Calculated properties

With r2SCAN, we obtain for TiSnSi in Pm a net spin moment of 0.00 μB per atom. With r2SCAN+U+rVV10, we obtain for YBiCoO₆ in Pbcn a net spin moment of 0.00 μB per atom. Calculations on Ti₅CO₅ in C2/m with r2SCAN+rVV10 yield a net spin moment of 0.00 μB per atom. With r2SCAN, we obtain for Y₄SbO₄I in C2/m a net spin moment of 0.00 μB per atom. With r2SCAN, we obtain for Nb6BeSn in Pm-3 a net spin moment of 0.00 μB per atom. With r2SCAN, we obtain for Ge3N4 in Imma a net spin moment of 0.00 μB per atom. With r2SCAN, we obtain for Y₄Zr₃O₁₂ in P1̄ a net spin moment of 0.00 μB per atom. With r2SCAN, we obtain for Li₄InO₂ in C2/m a net spin moment of 0.00 μB per atom. With r2SCAN+U+rVV10, we obtain for FeWCl₆ in Cm (remark: the magnetic order is undecided) a net spin moment of 0.00 μB per atom. Calculations on BaCaSi in Pnma with r2SCAN yield a net spin moment of 0.00 μB per atom. Calculations on MgGe₂Bi₂ in C2/m with r2SCAN+rVV10 yield a net spin moment of 0.00 μB per atom. With r2SCAN, we obtain for VCr₃Al₂ in P3̄m1 a net spin moment of 1.08 μB per atom.